Simulation summary

We ran RPBE//rev-vdW-DF2 on AlF adlayer on the Ru(0001) surface (1.02 nm² cell) (remark: not checked against measurements) and found that its average adsorption energy per adsorbate at a coverage of 1.0 nm⁻² (negative if bound) is -2.54 eV, its average adsorption energy per adsorbate at a coverage of 7.9 nm⁻² (negative if bound) is -2.82 eV, its average adsorption energy per adsorbate at a coverage of 11.8 nm⁻² (negative if bound) is -2.71 eV, its average adsorption energy per adsorbate at a coverage of 13.8 nm⁻² (negative if bound) is -2.47 eV, its average adsorption energy per adsorbate at a coverage of 14.7 nm⁻² (negative if bound) is -2.36 eV and its average adsorption energy per adsorbate at a coverage of 15.7 nm⁻² (negative if bound) is -2.28 eV. When N(CH3)3 adlayer on the Rh(111) surface (1.01 nm² cell) is calculated with rev-vdW-DF2 (remark: at best metastable in rev-vdW-DF2), the average adsorption energy per adsorbate at a coverage of 4.0 nm⁻² (negative if bound) is -0.67 eV. When an adlayer of CH2CHCHCH2 on Ir(211) (1.09 nm² cell) is calculated with optB88-vdW//rev-vdW-DF2 (remark: a forced packing, past saturation), the average adsorption energy per adsorbate at a coverage of 4.6 nm⁻² (negative if bound) is -1.48 eV and the average adsorption energy per adsorbate at a coverage of 5.5 nm⁻² (negative if bound) is -0.77 eV. We ran rev-vdW-DF2 on an adlayer of NO on Si-terminated C49-TiSi2(021) (axes a < c < b) (1.36 nm² cell) (remark: not checked against measurements; the surface itself rearranges; at best metastable in rev-vdW-DF2) and found that its average adsorption energy per adsorbate at a coverage of 0.7 nm⁻² (negative if bound) is -2.73 eV, its average adsorption energy per adsorbate at a coverage of 7.4 nm⁻² (negative if bound) is -2.40 eV and its average adsorption energy per adsorbate at a coverage of 8.8 nm⁻² (negative if bound) is -2.30 eV. When an adlayer of PF3 on Si-terminated tetragonal MoSi2(112) (1.24 nm² cell) is calculated with optB88-vdW//rev-vdW-DF2 (remark: not checked against measurements; the surface itself rearranges), the average adsorption energy per adsorbate at a coverage of 4.8 nm⁻² (negative if bound) is -0.41 eV. When the NH3 adlayer on the N-terminated ε-TaN(10-11) surface (1.12 nm² cell) is calculated with optB88-vdW//rev-vdW-DF2 (remark: not checked against measurements; the program warned about an electronic state), the average adsorption energy per adsorbate at a coverage of 7.1 nm⁻² (negative if bound) is -0.86 eV. When CO adlayer on the Mo(111) surface (1.2 nm² cell) is calculated with rev-vdW-DF2, the average adsorption energy per adsorbate at a coverage of 14.1 nm⁻² (negative if bound) is -1.55 eV. When CH3 adlayer on the Cu(111) surface (0.9 nm² cell) is calculated with r²SCAN+rVV10//rev-vdW-DF2, the average adsorption energy per adsorbate at a coverage of 1.1 nm⁻² (negative if bound) is -1.69 eV, the average adsorption energy per adsorbate at a coverage of 3.3 nm⁻² (negative if bound) is -1.69 eV, the average adsorption energy per adsorbate at a coverage of 4.4 nm⁻² (negative if bound) is -1.69 eV, the average adsorption energy per adsorbate at a coverage of 5.5 nm⁻² (negative if bound) is -1.65 eV, the average adsorption energy per adsorbate at a coverage of 6.7 nm⁻² (negative if bound) is -1.63 eV and the average adsorption energy per adsorbate at a coverage of 7.8 nm⁻² (negative if bound) is -1.60 eV.